Relaxed structures from a DFT study of As on Ga's site at the P core of the 90° Shockley partial in GaP (F-43m)

They can include metastable forms and reference structures, such as a clean host or a free molecule. Learned potentials proposed many of the starting structures, and made any amorphous part.

The defect in the dipole's cell (AsGa287P288), relaxed in r2SCAN:
576
Lattice="18.8726 -18.9398 0.0166 21.1277 18.9398 -0.0294 0 0 15.4207" pbc="T T T"
Ga 17.302 -12.219 0.008
P 17.281 -9.853 0.006
P 10.558 -9.836 0.022
Ga 19.513 -9.07 0.005
P 19.556 -6.706 0.005
Ga 28.406 -5.954 0.015
Ga 8.264 -5.865 0.016
Ga 21.786 -5.916 0.002
P 21.915 -3.551 -0.001
P 8.172 -3.507 0.012
Ga 17.505 -2.759 0
Ga 3.644 -2.75 0.011
P 17.838 -0.411 0.001
Ga 1.029 0.396 0.01
Ga 7.583 0.393 0.047
P 34.055 2.738 -0.002
P 20.338 2.751 -0.003
P 13.81 2.879 -0.008
Ga 16.003 3.594 0.001
Ga 22.574 3.56 -0.005
P 16.075 5.935 0.008
P 22.684 5.921 0
Ga 18.283 6.696 0.001
Ga 24.921 6.711 0.005
Ga 31.672 6.714 0.001
P 11.666 9.036 -0.009
P 18.305 9.046 0.01
P 24.955 9.077 0.001
Ga 13.875 9.777 0.029
Ga 20.508 9.856 -0.003
Ga 27.188 9.881 0.012
P 20.466 12.218 -0.007
P 27.162 12.247 -0.005
Ga 16.08 12.794 0.045
Ga 22.678 13.02 -0.011
P 22.555 15.38 -0.025
Ga 18.105 16.115 -0.01
P 34.87 -3.833 0.101
P 3.28 -0.397 0.064
Ga 29.372 3.548 0.113
P 29.414 5.921 0.05
P 13.858 12.122 0.082
Ga 30.732 -2.841 0.208
Ga 13.387 0.58 0.232
P 31.256 -0.555 0.744
Ga 11.16 0.581 1.291
P 33.331 -0.603 1.617
P 11.774 -3.421 1.788
P 10.548 2.827 1.823
P 16.304 -16.179 1.921
Ga 18.525 -15.376 1.933
P 18.422 -13.015 1.932
P 25.039 -12.982 1.912
Ga 13.911 -12.245 1.937
Ga 20.643 -12.227 1.932
P 13.911 -9.859 1.932
P 20.619 -9.865 1.929
P 27.222 -9.862 1.915
Ga 16.159 -9.066 1.936
Ga 22.835 -9.07 1.929
Ga 29.442 -9.145 1.93
P 29.44 -6.808 1.936
P 16.203 -6.694 1.94
P 22.874 -6.711 1.926
P 9.451 -6.616 1.94
Ga 18.452 -5.916 1.934
Ga 25.093 -5.936 1.921
Ga 11.714 -5.806 1.874
P 18.583 -3.551 1.938
P 25.206 -3.572 1.91
P 4.815 -3.521 1.946
Ga 33.744 -2.934 1.946
Ga 20.832 -2.754 1.923
Ga 27.427 -2.816 1.916
Ga 14.129 -2.697 1.904
P 27.714 -0.452 1.864
P 21.151 -0.401 1.906
Ga 23.411 0.405 1.857
Ga 37.708 0.394 1.864
P 4.063 2.765 1.919
P 17.043 2.751 1.928
P 23.694 2.759 1.913
Ga 19.257 3.542 1.929
Ga 25.967 3.533 1.924
Ga 32.824 3.453 1.928
Ga 6.235 3.61 1.888
Ga 12.712 3.662 1.898
P 19.365 5.901 1.931
P 26.051 5.907 1.929
P 32.786 5.856 1.919
P 12.761 5.989 1.925
Ga 8.367 6.738 1.873
Ga 14.978 6.698 1.936
Ga 21.58 6.709 1.929
P 21.616 9.073 1.928
P 28.33 9.094 1.946
Ga 23.839 9.876 1.927
P 23.81 12.242 1.92
Ga 19.356 12.985 1.928
Ga 26.037 13.055 1.925
P 19.231 15.346 1.914
Ga 21.419 16.167 1.902
P 21.072 18.525 1.894
Ga 9.439 -9.009 1.954
Ga 31.633 -6.058 2.042
Ga 7.051 -2.677 1.978
P 14.638 -0.384 1.978
Ga 4.433 0.409 1.976
Ga 16.836 0.388 1.953
Ga 28.299 6.711 1.979
P 14.99 9.04 1.955
Ga 17.206 9.784 1.956
P 17.183 12.125 1.978
P 6.721 -0.324 2.097
P 30.474 2.679 2.062
P 31.584 -3.715 2.171
Ga 29.86 0.381 2.385
P 11.312 -0.346 3.522
Ga 26.603 0.388 3.744
Ga 34.284 0.381 3.701
Ga 26.12 -9.114 3.847
P 12.818 -6.626 3.833
P 28.339 -3.766 3.849
P 21.915 -3.559 3.845
Ga 24.142 -2.769 3.836
Ga 10.756 -2.638 3.768
P 24.399 -0.409 3.818
P 36.581 -0.418 3.757
Ga 1.047 0.402 3.83
P 34.035 2.735 3.829
P 13.74 2.759 3.814
P 7.275 2.889 3.836
Ga 36.287 3.548 3.817
Ga 22.588 3.554 3.845
Ga 9.474 3.654 3.767
P 9.465 5.994 3.794
Ga 11.67 6.738 3.85
P 27.217 12.307 3.849
Ga 22.672 13.012 3.847
P 22.546 15.371 3.833
Ga 18.121 16.168 3.828
P 19.636 -16.176 3.859
Ga 21.844 -15.379 3.865
P 15.063 -13.025 3.858
P 21.741 -13.022 3.86
Ga 17.3 -12.231 3.859
Ga 23.947 -12.231 3.854
P 10.558 -9.852 3.874
P 17.281 -9.865 3.858
P 23.912 -9.878 3.855
Ga 19.513 -9.078 3.857
Ga 12.796 -9.018 3.853
P 26.126 -6.773 3.854
P 19.559 -6.715 3.855
Ga 28.345 -6.089 3.863
Ga 15.088 -5.872 3.865
Ga 21.786 -5.92 3.852
Ga 8.336 -5.757 3.873
P 34.843 -3.63 3.883
P 15.188 -3.503 3.874
P 8.354 -3.347 3.874
Ga 3.626 -2.758 3.863
Ga 17.482 -2.744 3.865
P 3.279 -0.402 3.857
P 17.834 -0.398 3.913
Ga 13.525 0.382 3.887
Ga 20.089 0.392 3.865
P 20.351 2.748 3.851
P 27.071 2.721 3.871
Ga 15.949 3.532 3.85
P 16.046 5.892 3.862
P 22.697 5.92 3.85
P 29.421 5.874 3.921
Ga 18.263 6.663 3.863
Ga 24.933 6.72 3.853
Ga 31.674 6.692 3.856
P 18.3 9.015 3.875
P 11.667 9.074 3.857
P 24.977 9.095 3.851
Ga 13.887 9.795 3.885
Ga 20.5 9.844 3.857
Ga 27.213 9.922 3.864
P 13.872 12.134 3.927
P 20.464 12.206 3.855
Ga 16.053 12.947 3.871
Ga 29.395 3.483 3.988
Ga 30.449 -2.913 4.106
Ga 7.717 0.582 4.097
P 29.877 -0.606 4.649
Ga 9.938 0.576 5.161
P 27.802 -0.602 5.514
P 33.414 -0.465 5.688
Ga 37.717 0.401 5.696
P 10.515 2.821 5.678
Ga 12.719 3.569 5.748
Ga 8.37 6.729 5.737
P 21.103 18.539 5.731
P 16.289 -16.177 5.781
Ga 18.517 -15.382 5.787
P 18.415 -13.02 5.79
P 25.037 -12.982 5.794
Ga 13.945 -12.212 5.788
Ga 20.637 -12.234 5.789
P 20.609 -9.872 5.788
P 27.223 -9.864 5.776
P 13.928 -9.838 5.777
Ga 16.173 -9.059 5.785
Ga 22.824 -9.081 5.781
Ga 29.438 -9.123 5.803
Ga 9.438 -9.015 5.799
P 29.436 -6.784 5.811
P 16.216 -6.695 5.78
P 22.855 -6.725 5.784
P 9.449 -6.622 5.797
Ga 25.07 -5.964 5.783
Ga 18.463 -5.917 5.783
Ga 11.71 -5.811 5.779
P 18.599 -3.557 5.78
P 25.144 -3.61 5.781
P 4.793 -3.544 5.785
P 11.761 -3.421 5.777
Ga 27.349 -2.911 5.761
Ga 20.849 -2.76 5.779
Ga 33.735 -2.831 5.791
Ga 7.013 -2.689 5.783
Ga 14.087 -2.679 5.822
P 21.164 -0.408 5.786
Ga 4.274 0.399 5.819
Ga 16.683 0.394 5.833
Ga 23.391 0.412 5.766
P 17.023 2.745 5.782
P 4.055 2.768 5.781
P 23.682 2.765 5.779
Ga 19.252 3.524 5.776
Ga 32.914 3.548 5.799
Ga 6.237 3.61 5.786
Ga 25.944 3.555 5.774
P 12.751 5.926 5.763
P 19.365 5.884 5.783
P 26.043 5.922 5.785
P 32.838 5.917 5.779
Ga 14.962 6.683 5.789
Ga 21.58 6.698 5.777
Ga 28.293 6.713 5.821
P 14.98 9.033 5.809
P 21.617 9.062 5.78
P 28.328 9.095 5.794
Ga 17.189 9.811 5.786
Ga 23.838 9.864 5.777
P 17.159 12.167 5.786
P 23.805 12.229 5.771
Ga 19.348 13 5.774
Ga 26.028 13.04 5.77
P 19.23 15.365 5.758
Ga 21.423 16.177 5.759
Ga 31.64 -6.046 5.867
P 6.466 -0.377 5.855
P 14.388 -0.328 5.941
P 30.678 2.711 5.929
P 31.609 -3.702 5.951
Ga 31.28 0.414 6.238
P 9.785 -0.371 7.371
Ga 10.4 -2.661 7.615
P 24.553 -0.407 7.633
Ga 26.854 0.393 7.584
Ga 34.524 0.373 7.571
Ga 9.489 3.625 7.623
P 19.628 -16.176 7.72
Ga 21.836 -15.379 7.721
P 15.069 -13.012 7.721
P 21.745 -13.016 7.717
Ga 17.303 -12.221 7.721
Ga 23.943 -12.192 7.71
P 17.28 -9.855 7.718
P 10.558 -9.842 7.728
P 23.925 -9.841 7.711
Ga 19.513 -9.072 7.717
Ga 26.141 -9.074 7.702
Ga 12.804 -9.042 7.708
P 12.846 -6.666 7.686
P 19.557 -6.707 7.717
P 26.168 -6.718 7.713
Ga 28.383 -5.962 7.732
Ga 8.264 -5.865 7.725
Ga 15.108 -5.899 7.709
Ga 21.787 -5.918 7.716
P 34.837 -3.658 7.7
P 21.918 -3.553 7.715
P 28.445 -3.593 7.728
P 8.171 -3.506 7.723
P 15.235 -3.54 7.705
Ga 17.507 -2.761 7.709
Ga 24.151 -2.756 7.712
Ga 3.646 -2.748 7.725
P 17.838 -0.413 7.71
P 36.727 -0.423 7.657
Ga 1.027 0.398 7.729
Ga 20.069 0.392 7.694
P 20.339 2.746 7.707
P 27.109 2.741 7.677
P 34.067 2.719 7.711
P 7.327 2.777 7.692
P 13.81 2.88 7.701
Ga 16.002 3.595 7.709
Ga 22.574 3.558 7.702
Ga 36.296 3.563 7.699
P 16.075 5.937 7.715
P 22.685 5.919 7.709
P 29.427 5.88 7.743
P 9.46 5.967 7.659
Ga 11.672 6.705 7.688
Ga 18.284 6.695 7.704
Ga 24.921 6.71 7.712
Ga 31.672 6.706 7.705
P 11.671 9.045 7.7
P 18.309 9.043 7.703
P 24.956 9.076 7.71
Ga 13.879 9.803 7.738
Ga 20.51 9.858 7.705
Ga 27.189 9.882 7.718
P 20.47 12.22 7.699
P 27.162 12.248 7.703
Ga 16.054 12.93 7.706
Ga 22.68 13.022 7.698
P 22.558 15.382 7.69
Ga 18.122 16.149 7.687
P 3.278 -0.396 7.779
Ga 7.581 0.394 7.758
Ga 29.411 3.489 7.801
P 13.856 12.153 7.78
Ga 30.66 -2.884 7.933
Ga 13.386 0.581 7.941
P 31.257 -0.592 8.471
Ga 11.159 0.581 9.001
P 33.324 -0.597 9.359
P 11.775 -3.422 9.496
P 10.549 2.827 9.533
P 16.307 -16.176 9.65
Ga 18.528 -15.374 9.65
P 18.424 -13.014 9.646
P 25.039 -12.981 9.623
Ga 13.912 -12.242 9.649
Ga 20.644 -12.226 9.644
P 13.912 -9.857 9.642
P 20.619 -9.864 9.642
P 27.222 -9.861 9.626
Ga 16.159 -9.065 9.647
Ga 22.835 -9.07 9.642
Ga 29.443 -9.144 9.639
P 29.44 -6.807 9.647
P 22.874 -6.711 9.642
P 9.451 -6.616 9.647
Ga 18.452 -5.915 9.645
Ga 25.093 -5.935 9.642
Ga 11.714 -5.806 9.582
P 18.582 -3.551 9.649
P 25.203 -3.572 9.644
Ga 33.742 -2.931 9.627
Ga 20.831 -2.754 9.636
Ga 14.129 -2.697 9.612
P 27.712 -0.453 9.58
P 21.149 -0.401 9.616
Ga 23.408 0.406 9.565
Ga 37.713 0.397 9.622
P 4.063 2.765 9.63
P 17.043 2.751 9.636
P 23.694 2.759 9.619
Ga 19.257 3.542 9.636
Ga 25.968 3.533 9.625
Ga 32.826 3.465 9.633
Ga 6.235 3.611 9.599
Ga 12.712 3.662 9.608
P 19.365 5.901 9.636
P 26.052 5.907 9.632
P 32.786 5.863 9.624
P 12.762 5.989 9.635
Ga 8.367 6.739 9.583
Ga 14.979 6.699 9.642
Ga 21.581 6.71 9.636
P 21.616 9.073 9.635
P 28.331 9.09 9.644
Ga 17.203 9.796 9.629
Ga 23.839 9.876 9.635
P 17.176 12.141 9.614
P 23.81 12.242 9.63
Ga 19.355 12.988 9.628
Ga 26.037 13.055 9.634
P 19.226 15.35 9.614
Ga 21.416 16.168 9.616
P 21.076 18.527 9.621
Ga 9.439 -9.009 9.659
P 16.203 -6.693 9.65
Ga 31.633 -6.058 9.748
P 4.815 -3.521 9.659
Ga 27.422 -2.816 9.669
Ga 7.051 -2.677 9.689
P 14.638 -0.384 9.686
Ga 4.433 0.409 9.689
Ga 16.837 0.388 9.661
Ga 28.302 6.705 9.666
P 14.99 9.042 9.656
P 6.721 -0.324 9.808
P 30.479 2.679 9.785
P 31.586 -3.714 9.881
Ga 29.855 0.387 10.103
P 11.313 -0.347 11.231
Ga 26.591 0.396 11.45
Ga 34.233 0.432 11.441
P 12.818 -6.622 11.543
P 34.861 -3.773 11.508
Ga 10.757 -2.639 11.477
P 24.39 -0.406 11.528
P 36.527 -0.437 11.483
P 13.741 2.758 11.523
P 34.034 2.782 11.535
P 7.276 2.888 11.547
Ga 36.289 3.567 11.535
Ga 9.473 3.653 11.478
P 9.463 5.992 11.504
Ga 16.073 12.836 11.549
P 22.54 15.369 11.546
Ga 18.103 16.145 11.529
P 19.64 -16.176 11.575
Ga 21.847 -15.377 11.578
P 15.067 -13.01 11.573
P 21.745 -13.019 11.571
Ga 17.303 -12.223 11.571
Ga 23.951 -12.226 11.565
P 17.283 -9.859 11.57
P 23.921 -9.871 11.567
P 10.558 -9.845 11.581
Ga 19.515 -9.075 11.569
Ga 26.131 -9.104 11.559
Ga 12.796 -9.013 11.562
P 26.148 -6.76 11.569
P 19.559 -6.713 11.568
Ga 28.371 -6.07 11.58
Ga 15.088 -5.87 11.575
Ga 21.785 -5.918 11.566
Ga 8.337 -5.759 11.582
P 28.416 -3.745 11.586
P 21.909 -3.558 11.562
P 15.187 -3.501 11.583
P 8.354 -3.348 11.584
Ga 3.623 -2.759 11.576
Ga 24.133 -2.765 11.557
Ga 17.48 -2.742 11.574
P 3.282 -0.402 11.573
P 17.833 -0.396 11.623
Ga 1.052 0.401 11.551
Ga 13.526 0.382 11.596
Ga 20.088 0.395 11.575
P 27.058 2.729 11.578
P 20.35 2.752 11.56
Ga 15.95 3.532 11.558
Ga 22.588 3.556 11.552
P 16.046 5.892 11.568
P 22.697 5.922 11.558
P 29.412 5.904 11.617
Ga 11.668 6.732 11.561
Ga 18.261 6.67 11.563
Ga 24.934 6.721 11.559
Ga 31.673 6.703 11.563
P 18.294 9.024 11.563
P 11.665 9.068 11.565
P 24.976 9.095 11.559
Ga 13.886 9.77 11.594
Ga 20.498 9.843 11.563
Ga 27.215 9.918 11.567
P 13.876 12.106 11.623
P 20.458 12.206 11.558
P 27.217 12.304 11.556
Ga 22.668 13.01 11.555
Ga 29.363 3.527 11.679
Ga 30.537 -2.847 11.84
Ga 7.718 0.581 11.807
P 29.861 -0.558 12.391
Ga 9.939 0.574 12.871
P 27.778 -0.596 13.22
P 33.198 -0.272 13.372
Ga 37.693 0.38 13.407
P 10.516 2.819 13.389
Ga 8.379 6.742 13.448
P 21.09 18.536 13.441
P 16.283 -16.187 13.492
Ga 18.511 -15.386 13.499
P 18.415 -13.022 13.501
P 25.044 -12.973 13.505
Ga 13.942 -12.198 13.499
Ga 20.637 -12.234 13.5
P 20.611 -9.871 13.498
P 13.928 -9.827 13.488
P 27.243 -9.845 13.486
Ga 16.173 -9.054 13.495
Ga 22.827 -9.079 13.492
Ga 29.462 -9.098 13.513
Ga 9.439 -9.013 13.51
P 16.216 -6.69 13.49
P 22.86 -6.723 13.494
P 29.493 -6.744 13.521
P 9.45 -6.621 13.508
Ga 25.076 -5.962 13.493
Ga 18.462 -5.914 13.494
Ga 11.71 -5.809 13.49
P 18.593 -3.555 13.49
P 25.155 -3.609 13.491
P 4.793 -3.548 13.495
P 11.761 -3.42 13.488
Ga 27.363 -2.91 13.469
Ga 20.84 -2.757 13.491
As 33.996 -2.765 13.527
Ga 7.014 -2.692 13.493
Ga 14.087 -2.677 13.532
P 21.161 -0.405 13.497
Ga 4.28 0.401 13.53
Ga 16.684 0.396 13.543
Ga 23.387 0.417 13.477
P 17.023 2.748 13.492
P 4.061 2.771 13.492
P 23.678 2.77 13.489
Ga 19.251 3.532 13.486
Ga 6.242 3.616 13.496
Ga 12.72 3.565 13.458
Ga 25.936 3.563 13.485
Ga 32.894 3.571 13.508
P 12.75 5.921 13.473
P 19.361 5.894 13.491
P 26.04 5.928 13.496
P 32.834 5.94 13.489
Ga 14.962 6.673 13.5
Ga 21.58 6.7 13.487
Ga 28.288 6.726 13.531
P 14.982 9.02 13.52
P 21.613 9.064 13.489
P 28.326 9.104 13.504
Ga 17.197 9.783 13.495
Ga 23.837 9.863 13.487
P 17.168 12.129 13.498
P 23.802 12.227 13.481
Ga 19.347 12.989 13.485
Ga 26.027 13.035 13.479
P 19.211 15.354 13.468
Ga 21.408 16.173 13.469
Ga 31.721 -6.021 13.575
P 6.469 -0.379 13.565
P 30.603 2.85 13.64
P 31.809 -3.638 13.659
P 14.389 -0.327 13.652
Ga 31.178 0.604 13.96
P 9.787 -0.371 15.081
Ga 34.464 0.389 15.214
Ga 10.401 -2.662 15.326
P 36.666 -0.453 15.345
P 24.55 -0.403 15.343
Ga 26.852 0.399 15.29
Ga 9.489 3.623 15.332
P 19.631 -16.178 15.426
Ga 21.838 -15.378 15.43
P 15.067 -13.005 15.426
P 21.748 -13.014 15.427
Ga 23.946 -12.188 15.42
P 23.932 -9.837 15.42
Ga 26.15 -9.068 15.411
Ga 12.804 -9.038 15.42
P 12.846 -6.662 15.398
P 26.186 -6.71 15.418
Ga 15.108 -5.896 15.421
P 28.51 -3.584 15.408
P 15.234 -3.538 15.416
Ga 24.145 -2.753 15.412
Ga 20.068 0.396 15.406
P 7.327 2.776 15.402
P 27.094 2.75 15.392
Ga 36.286 3.57 15.401
P 9.458 5.964 15.369
Ga 11.669 6.698 15.398
